Q: What does PBE+D3(BJ) give for a sheet of NbMo2S3Se3 (space group Cm) (2 layers)?
A: The density of states within about 0.2 eV of the Fermi energy is 0.439 states/eV per atom.

Q: What does LDA give for a CaBe₂Ge₂(100) slab (space group P4/nmm) (film thickness 3.9 Å) (remark: doubtful)?
A: The density of states within about 0.2 eV of the Fermi energy is 0.373 states/eV per atom.